compound  space group  system  method  remark  result
4H-carborundum  -  C_i, total spin moment of 1 μB in the +1 charge state and 2 μB in the 0 charge state  HSE06 hybrid DFT  the spin is unsure; such values missed their lab check  structural relaxation energy of the q = +1 state from the atomic positions of the q = 0 state 0.46 eV; HR factor, q = +1, starting at the q = 0 geometry 6.7; energy of the effective phonon mode at charge +1, 1D configuration coordinate for the +1/0 transition 63 meV; structural relaxation energy of the q = 0 state from the atomic positions of the q = +1 state 0.49 eV; HR factor, q = 0, starting at the q = +1 geometry 6.8; energy of the effective phonon mode at charge 0, 1D configuration coordinate for the +1/0 transition 66 meV
dried non-crystalline SiO2 with strained, surface-exposed Si and free OH at an areal density of 1.4 nm⁻²  -  O atom (bonded to C, and to Si of the surface) of intact adsorbed butanal, surface coverage 0.69 nm⁻²  HSE06 ΔSCF on r²SCAN+rVV10 geometries  its lab check passed, but had no case like this; one small patch, and a learned potential made the glass; the surface is metastable, as it has a lower form; at best metastable, as a reacted form is lower; less sure, as electrons probably drifted into a level that the hole pulls down  O 1s core ionization energy (relative to the vacuum level of the surface with no adsorbate, calibrated using one experimental peak) 540.64 eV; binding energy offset of the oxygen 1s photoemission peak from the substrate's own peak 2.48 eV
surface reaction SiCl4_ads → SiCl3_ads + Cl_ads on NiSi(010) terminated by both Ni and Si atoms (axis convention b < a < c)  -  -  harmonic transition-state theory on rev-vdW-DF2  this method missed its lab check on barriers  log10(kf/s⁻¹) at 200 °C 7.4; log10(kf/s⁻¹) at 300 °C 8.2; log10(kf/s⁻¹) at 400 °C 8.8; log10 of the reverse rate constant in s⁻¹ at 300 °C, per site at unit coverages -2.8; log10 of the reaction probability per gas-surface collision at 300 °C -4.4
gaseous SbFCl2  -  name: dichlorofluoroantimony  ωB97M-V without VV10//ωB97X-D3(BJ)  -  dipole moment 2.94 D
aqueous half-reaction [MoO2F4]²⁻ + H⁺ + e⁻ ⇌ [MoOF4(OH)]²⁻  -  -  ωB97M-V/SMD//B3LYP-D4 with 12 explicit outer waters  the method's mean absolute error on like measurements is 0.19 V  standard half-cell reduction potential versus SHE 0.35 V
hexagonal cadmium(II) selenide  -  Ga_Cd  DD-RSH-CAM  this method missed its lab check  highest stable defect charge state 1 e; q_min (lowest stable charge state) 0.00 e
baddeleyite (zirconium oxide)  -  niobium–vacancy pair moving on the zirconium sublattice, path: the lowest for long-range travel along one line, charge -3  HSE06 hybrid DFT  not checked against measurements  migration energy 3.17 eV
S at the asymmetric 52.2° grain boundary (3 -4 0)/(2 -11 10) (Σ75) in fcc Cu  -  lowest arrangement found, 4.17 solute atoms per nm²  r²SCAN + Landauer transport  this method missed its lab check on pure metals' clean boundaries; the solute changed the boundary's structure; a lower structure may exist  ΔRA relative to the clean boundary 0.456 fΩ m²; area-normalized resistance 0.652 fΩ m²; mean electron reflection probability 43.2 %; G/A (Landauer) 0.6633 ×10¹⁵ S/m²
CH2CHCH2(ads) → CH2CHCH(ads) + H(ads) on Si-terminated PtSi(011) (axes b < a < c)  -  -  rev-vdW-DF2  this method missed its lab check  transition-state energy relative to the adsorbed reactant 1.10 eV
clean W(110) surface  -  bis(tert-butylimido)bis(dimethylamido)molybdenum adsorbed on a full inhibitor layer of butanethiol (bound by BuSH → C4H9* + S* + ½ H2; 2.7 per nm²), less one molecule per cell,, 1.48 nm² supercell, gas pressure 10 Pa  transition-state theory on r²SCAN+rVV10  not checked against measurements; with estimated vibrations  base-10 logarithm of the equilibrium fractional coverage of the intact adsorbate at 250 °C, without reactions -6.3
wurtzite GaN  P63mc  As on N's site, neutral  HSE06 hybrid DFT  -  As-Ga bond length (3 nearest Ga atoms) 2.23 Å; k_stretch(As–Ga) for the 3 nearest Ga atoms 13.9 eV/Å²; As–Ga distance (4th nearest Ga atom) 2.26 Å; As–Ga stretching force constant for the 4th nearest Ga atom 12.4 eV/Å²
Pd5CdAs  P4/mmm, #123  cell and coordinates from the r²SCAN meta-GGA  r²SCAN+SOC + Boltzmann transport with a constant mean free path  the same calculation in r2SCAN missed its lab check  apparent carrier density 1/(e·abs(⟨RH⟩)) at 295 K 2.45 ×10²² cm⁻³; 295 K Hall mobility per nm of MFP 1.67 cm² V⁻¹ s⁻¹
bare α-Al2O3(0001)  -  ordered monolayer of the thiol C11H24S (R-SH → RS* + H*, R = undecyl, H* on a surface anion)  optB88-vdW on rev-vdW-DF2 geometries  this kind of calculation missed its lab check  energetically most favorable coverage on a per-molecule basis (out of 2.56, 3.41 and 5.11) 2.56 molecules/nm²
a-InGaZnO4 (cooling rate 3 K/ps)  -  Ga atom (bonded to 5 O; 3.72 Å from the defect) at interstitial H (charge -1; as H on metal; nearest metals Zn at 1.8 Å, In at 1.9 Å, Zn at 2.5 Å, In at 3.4 Å and Zn at 3.5 Å)  r2SCAN meta-GGA  not checked against measurements; a learned potential made the glass; usually not the lowest form at this charge; includes a lasting rearrangement of the glass; without the cell's charged background, about 0.2 eV higher per unit of positive charge; with the core hole its sign may differ  Ga 1s binding energy shift in the initial-state approximation, relative to the Ga mean in the pristine film -0.03 eV; defect-induced initial-state shift in the Ga 1s binding energy of the same atom 0.09 eV
wurtzite aluminium nitride  -  Co_Al, isotropic average, defect density 1e20 cm-3, -1 charge state, 3 unpaired spins, electron-phonon scattering not included  r²SCAN + T-matrix and Boltzmann transport  this method missed its lab check on dopants that give free carriers; the defect's scattering is probably a little low; leaves out scattering by the defect's spin or reorientation  lattice thermal conductivity (T = 300 K, boundary mean free path Λb = 20 nm) 29.0 W/m-K; lattice thermal conductivity (T = 300 K, boundary mean free path Λb = 100 nm) 60.3 W/m-K; lattice thermal conductivity (T = 300 K, boundary mean free path Λb = 1000 nm) 102 W/m-K
NH2O⁻ attack on cluster-modeled low-k organosilicate (Si(OSiH3)2(CH3)-OSiH3) in water with Si-O bond rupture  -  associative attack at 1 molar etchant, with 3 more water molecules included explicitly  PBE0-D3(BJ)/SMD//B3LYP-D4  this method missed its lab check  activation free energy at 25 °C (largest rise from the reactants or any earlier minimum) 57.4 kJ mol⁻¹; log10 of the pseudo-first-order Eyring rate constant per bond in s⁻¹ at 25 °C and 1 mol/L etchant 2.7
AlMe2Cl adsorbed on amorphous HfO2 with 6.7 F per nm²  -  undissociated, 0.84 molecules/nm²  RPA@PBEsol//r²SCAN+rVV10  not checked against measurements; one small patch, and a learned potential made the glass; counts from the monomer, though the vapour can be largely dimers; the surface is metastable, as it has a lower form  ΔE_ads (negative means binding) -1.74 eV
zinc-blende gallium(III) phosphide  F-43m, #216  F_i, atoms exchanged with reservoirs of the pure elements  r²SCAN with HSE06 band edges  a lower state may be missing; not checked against measurements  defect formation energy at mid-gap -2.01 eV; favoured charge state with the Fermi energy at the middle of the band gap -1 e
gas-phase dissociative ionization e⁻ + BMe2(NH3) → BMe(NH3) + CH3⁺ + 2 e⁻  -  -  PBE0-D3(BJ)//ωB97X-D3(BJ)  not checked against measurements  0 K thermochemical threshold energy 13.85 eV
Mo(110) with adsorbed CH3CHCHCH2  -  -  optB88-vdW//rev-vdW-DF2  the same calculation in rev-vdW-DF2 missed its lab check  E_form using CH4 gas and H2 gas as references 1.83 eV
self-trapped holes (a peroxide at charge +2) in amorphous In-Zn oxide (In:Zn = 1:5)  -  on atoms within a few Å of an O site at the top of the valence band, originally bonded to Zn at 1.97 Å, Zn at 1.98 Å, Zn at 2.09 Å, In at 2.10 Å, Fermi level at the conduction band minimum, against the perfect film  r2SCAN meta-GGA  a learned potential made the glass; not checked against measurements, and a related check on crystals missed; one site in one model; the holes would rather be in the valence band  formation energy in charge state +2 2.47 eV
silicon (100)-(2×1) with a single bromine on each dimer atom  -  etch step (*Si)SiBr3 + *Si-Br → *Si-*Si + SiBr4(g), where the two that stay were already bonded before the step (SiBr4 leaving, with a neighbour's Br; once the site has reacted with 2 HBr), cell area 1.18 nm²  rev-vdW-DF2//r²SCAN+rVV10  r2SCAN+rVV10 missed its lab check on desorption; includes the strain of a crowded layer  E_rxn to the isolated products 0.41 eV; E_des(product) 0.55 eV
amorphous multicomponent oxide with In, Ga and Zn cations in a mole ratio of 2:1:1  -  In atom (with a share of the trapped electrons; neighbours O at 2.03, 2.10 and 2.16 Å; nearest metal Zn at 2.67 Å; 1.83 Å from the defect) at an O vacancy (charge 0; the missing O was bonded to 3 In and 1 Zn; nearest metals Zn at 1.7 Å, In at 1.8 Å, In at 2.2 Å, In at 2.6 Å and Zn at 3.5 Å)  LAK on r²SCAN geometries  such values missed their lab check, which had only other elements; a learned potential made the glass  nuclear quadrupole interaction constant C_Q(¹¹⁵In) -230 MHz; asymmetry parameter η of the electric field gradient tensor 0.42
aqueous-phase scission of the yttrium–oxygen bond in Y(OH)F(H2O)-OY(OH)2(H2O) (a molecular model for Y2O3) by the HF2⁻ ion  -  pathway with the entering group first bound to the metal, at 1 M etchant with 3 more explicit waters  ωB97M-V/SMD//B3LYP-D4  this method missed its lab check; includes the metal's uptake of water; the metal may hold too few waters; forms with a further bridge, which can be much lower, were left out  Gibbs energy change ΔG for forming the prereaction complex from the separated reactants at 25 °C -90.6 kJ mol⁻¹; G_rel of the 1st TS (forming Y–F bond, 25 °C, zero at separated reactants) -74.2 kJ mol⁻¹; Gibbs free energy at 25 °C of intermediate Int1 (after the metal binds a new ligand other than water, before bond cleavage) referenced to the infinitely separated reactants -119.5 kJ mol⁻¹; Gibbs free energy of TS2 (Y–F bond formation) relative to the separated reactants at 25 °C -82.1 kJ mol⁻¹; Gibbs free energy of the second intermediate (bond intact, new non-water ligand on the metal) relative to the separated reactants at 25 °C -132.7 kJ mol⁻¹; relative Gibbs energy of the post-reaction complex (25 °C, separated reactants as zero) -93.1 kJ mol⁻¹
wurtzite ZnO  P63mc  vacancy of O next to a vacancy of O, charge +1, spin 1/2, about C1 symmetry, nucleus: Zn with 3 O at 1.94 to 1.95 Å, with the most spin  DD-PBE0 on HSE06 geometries  this charge is never the stable one  ⁶⁷Zn quadrupolar coupling constant CQ 38.7 MHz; local spin population from Voronoi analysis 0.186 electrons
gaseous SiS  -  name: silicon monosulfide  B2GP-PLYP-D3(BJ)//ωB97X-D3(BJ)  -  VIE 10.38 eV; ionization energy (adiabatic) 10.28 eV
gaseous MoH(OC6H5)Cp2  -  -  ωB97X-D3(BJ)  -  dipole moment 4.62 D
an O vacancy holding one H in amorphous In-Zn oxide (In:Zn = 1:1)  -  mean over sites  DD-PBE0  a learned potential made the glass; not checked against measurements; leaves out sites that trap nothing, so probably too deep for the whole film; some of its traps are shallow in r2SCAN, and may ionise in a larger cell  (+/-) CTL below the CBM -0.79 eV; thermodynamic transition level ε(+1/-1) measured downwards from the CBM, after any downhill hop in each charge state -0.89 eV
electron-impact fragmentation of OCH2CF3 gas into a rearranged CF3CH2⁺ cation and the atomic anion O⁻  -  parent molecule: 2,2,2-trifluoroethoxyl radical  CCSD(T)//ωB97X-D3(BJ)  not checked against measurements  0 K thermochemical threshold energy 11.45 eV
WF3(OH)⁺ → WF3⁺ + OH (gas phase)  -  -  ωB97M-V//ωB97X-D3(BJ)  not checked against measurements; a ground state's spin is unsure; spin-contaminated  energy change on dissociation at 0 K 4.64 eV
BN (boron nitride)  F-43m, #216  V_N-V_B associate, charge +2, spin 1, about C3v symmetry, nucleus: B with 4 N at 1.56 to 1.57 Å, 2.9 Å from the atom with the most spin, mean of 6 alike  HSE06 hybrid DFT  in a test radical the isotropic part was over 25% off the all-electron value  smallest-magnitude principal value of the ¹¹B hyperfine tensor -0.23 MHz; principal ¹¹B hyperfine coupling constant with the second-largest absolute value -1.25 MHz; principal ¹¹B hyperfine coupling constant with the largest absolute value -1.39 MHz; part of the ¹¹B hyperfine constant a_iso due to core-electron spin polarization 0.11 MHz
amorphous multicomponent oxide with In, Ga and Zn cations in a mole ratio of 1:2:1  -  hydroxyl's O at interstitial H (charge +1)  LAK with a full core hole on r²SCAN geometries  such values missed their lab check; a learned potential made the glass; some sites include a lasting rearrangement of the glass  arithmetic mean of the oxygen K-edge onsets of 15 sites (defined at 0.25 Mb, 1 eV spectral broadening, energy axis calibrated with the measured ZnO peak) 533.69 eV; lowest O K-edge XAS onset energy among 15 sites (at a cross section of 0.25 Mb, broadened by 1 eV, aligned to the experimental ZnO peak) 532.90 eV; O K-edge onset (σ = 0.25 Mb, 1 eV broadening, calibrated to expt. ZnO peak, max. of 15 sites) 534.27 eV; O K-edge onset std. dev. (1σ, 15 sites) 0.44 eV; center of gravity of the O K-edge absorption from 528 to 548 eV (mean of 15 sites, 1 eV broadening, energy scale calibrated to the measured ZnO peak) 539.46 eV; center of gravity of the O K-edge absorption spectrum between 528 and 548 eV (broadened by 1 eV, calibrated against the measured peak of ZnO, lowest of 15 sites) 538.95 eV